First-principles data

gallium zinc oxide (amorphous, 2 Ga per 1 Zn), Ga atom (bonded to 5 O; 3.44 Å from the defect) at an O vacancy (charge 0; the missing O was bonded to 2 Ga and 1 Zn; nearest metals Ga at 1.4 Å, Ga at 1.5 Å, Zn at 2.1 Å, Zn at 3.1 Å and Ga at 3.1 Å) / DFT-r2SCAN (remark: not checked against measurements; a learned potential made the glass; with the core hole its sign may differ) / initial-state Ga 1s binding-energy shift (relative to its element's mean in the defect-free film) 0.16 eV / initial-state Ga 1s binding-energy shift (relative to the same atom without the defect) 0.06 eV
gallium zinc oxide (amorphous, 1 Ga per 2 Zn), Ga atom (bonded to 4 O; 2.90 Å from the defect) at an O vacancy holding two H (charge +2; as one H on metal and a hydroxyl; the missing O was bonded to 2 Ga and 1 Zn; nearest metals Ga at 1.9 Å, Ga at 1.9 Å, Ga at 2.9 Å, Zn at 3.0 Å and Zn at 3.3 Å) / DFT-r2SCAN (remark: not checked against measurements; a learned potential made the glass; without the cell's charged background, about 0.2 eV higher per unit of positive charge; with the core hole its sign may differ) / initial-state Ga 1s binding-energy shift (relative to its element's mean in the defect-free film) 0.86 eV / initial-state Ga 1s binding-energy shift (relative to the same atom without the defect) 0.51 eV
gallium zinc oxide (amorphous, 5 Ga per 1 Zn), Ga atom (bonded to 4 O; 3.25 Å from the defect) at interstitial H (charge -1; as a hydroxyl; nearest metals Ga at 2.5 Å, Ga at 2.5 Å, Ga at 2.5 Å, Zn at 2.6 Å and Ga at 3.2 Å) / DFT-r2SCAN (remark: not checked against measurements; a learned potential made the glass; metals trap two of the electrons; without the cell's charged background, about 0.2 eV higher per unit of positive charge; with the core hole its sign may differ) / initial-state Ga 1s binding-energy shift (relative to its element's mean in the defect-free film) -0.26 eV / initial-state Ga 1s binding-energy shift (relative to the same atom without the defect) -0.05 eV
a-InGaZnO (In:Ga:Zn = 1:4:1), Ga atom (bonded to 4 O; 3.26 Å from the defect) at interstitial H (charge +1; as a hydroxyl; nearest metals Zn at 2.4 Å, Ga at 2.6 Å, In at 2.7 Å, Ga at 2.9 Å and Ga at 3.3 Å) / DFT-r2SCAN (remark: not checked against measurements; a learned potential made the glass; without the cell's charged background, about 0.2 eV higher per unit of positive charge; with the core hole its sign may differ) / initial-state Ga 1s binding-energy shift (relative to its element's mean in the defect-free film) -0.01 eV / initial-state Ga 1s binding-energy shift (relative to the same atom without the defect) -0.06 eV
a-InGaZnO (In:Ga:Zn = 1:2:1), Ga atom (bonded to 5 O; 3.89 Å from the defect) at interstitial H (charge +1; as a hydroxyl; nearest metals Ga at 2.5 Å, In at 2.7 Å, In at 3.0 Å, Zn at 3.0 Å and Ga at 3.1 Å) / DFT-r2SCAN (remark: not checked against measurements; a learned potential made the glass; without the cell's charged background, about 0.2 eV higher per unit of positive charge; with the core hole its sign may differ) / initial-state Ga 1s binding-energy shift (relative to its element's mean in the defect-free film) -0.29 eV / initial-state Ga 1s binding-energy shift (relative to the same atom without the defect) 0.09 eV
indium gallium oxide (amorphous, 1 In per 2 Ga), Ga atom (bonded to 4 O; 3.82 Å from the defect) at an O vacancy (charge 0; the missing O was bonded to 1 In and 2 Ga; nearest metals Ga at 1.5 Å, In at 1.5 Å, Ga at 2.5 Å, Ga at 3.3 Å and In at 3.4 Å) / DFT-r2SCAN (remark: not checked against measurements; a learned potential made the glass; with the core hole its sign may differ) / initial-state Ga 1s binding-energy shift (relative to its element's mean in the defect-free film) -0.06 eV / initial-state Ga 1s binding-energy shift (relative to the same atom without the defect) 0.07 eV
indium gallium oxide (amorphous, 1 In per 5 Ga), Ga atom (bonded to 4 O; 3.53 Å from the defect) at interstitial H (charge -1; as H on metal; nearest metals In at 1.8 Å, Ga at 2.5 Å, Ga at 2.7 Å, Ga at 2.9 Å and Ga at 3.0 Å) / DFT-r2SCAN (remark: not checked against measurements; a learned potential made the glass; usually not the lowest form at this charge; without the cell's charged background, about 0.2 eV higher per unit of positive charge; with the core hole its sign may differ) / initial-state Ga 1s binding-energy shift (relative to its element's mean in the defect-free film) -0.06 eV / initial-state Ga 1s binding-energy shift (relative to the same atom without the defect) 0.44 eV
am-Ga₂O₃, Ga atom (with a share of the trapped electrons; neighbours O at 1.86, 1.97 and 1.97 Å; nearest metal Ga at 2.62 Å; 1.56 Å from the defect) at an O vacancy (charge 0; the missing O was bonded to 3 Ga; nearest metals Ga at 1.6 Å, Ga at 1.7 Å, Ga at 1.8 Å, Ga at 3.2 Å and Ga at 3.4 Å) / DFT-r2SCAN (remark: not checked against measurements; a learned potential made the glass; with the core hole its sign may differ) / initial-state Ga 1s binding-energy shift (relative to its element's mean in the defect-free film) -0.01 eV / initial-state Ga 1s binding-energy shift (relative to the same atom without the defect) 0.15 eV
indium gallium oxide (amorphous, 1 In per 1 Ga), Ga atom (bonded to 4 O; 2.97 Å from the defect) at interstitial H (charge +1; as a hydroxyl; nearest metals In at 2.7 Å, In at 2.7 Å, In at 2.8 Å, Ga at 3.0 Å and Ga at 3.4 Å) / DFT-r2SCAN (remark: not checked against measurements; a learned potential made the glass; without the cell's charged background, about 0.2 eV higher per unit of positive charge; with the core hole its sign may differ) / initial-state Ga 1s binding-energy shift (relative to its element's mean in the defect-free film) -0.02 eV / initial-state Ga 1s binding-energy shift (relative to the same atom without the defect) 0.26 eV
indium gallium oxide (amorphous, 2 In per 1 Ga), Ga atom (with a share of the trapped electrons; neighbours O at 1.89, 1.91, 2.08 and 2.08 Å; nearest metal In at 2.66 Å; 1.85 Å from the defect) at an O vacancy (charge 0; the missing O was bonded to 1 In and 2 Ga; nearest metals In at 1.8 Å, Ga at 1.8 Å, Ga at 2.7 Å, Ga at 3.0 Å and In at 3.6 Å) / DFT-r2SCAN (remark: not checked against measurements; a learned potential made the glass; the structure isn't a minimum in HSE06; it may ionize in a larger cell; with the core hole its sign may differ) / initial-state Ga 1s binding-energy shift (relative to its element's mean in the defect-free film) 0.08 eV / initial-state Ga 1s binding-energy shift (relative to the same atom without the defect) 0.14 eV
gallium zinc oxide (amorphous, 1 Ga per 1 Zn), Ga atom (bonded to 5 O; 2.62 Å from the defect) at interstitial H (charge +1; as a hydroxyl; nearest metals Zn at 2.3 Å, Ga at 2.3 Å, Zn at 2.4 Å, Ga at 2.6 Å and Ga at 2.6 Å) / DFT-r2SCAN (remark: not checked against measurements; a learned potential made the glass; without the cell's charged background, about 0.2 eV higher per unit of positive charge; with the core hole its sign may differ) / initial-state Ga 1s binding-energy shift (relative to its element's mean in the defect-free film) 0.15 eV / initial-state Ga 1s binding-energy shift (relative to the same atom without the defect) 0.07 eV